Calculated properties

When perovskite Ti₃AlC is calculated with N12, the ΔH_f is -0.63 eV/atom. We ran r2SCAN+D3(BJ)-ATM on rhombohedral Hf₃Ge₃N₈ [R3̄m] and found that its ΔH_f is -0.85 eV/atom. We ran r2SCAN+rVV10 on trigonal V₂SnPtS₈ [P3m1] and found that its ΔH_f is -0.78 eV/atom. When Ag2HgSiTe4 [I-42m] is calculated with DFT (r2SCAN), the ΔH_f is -0.14 eV/atom.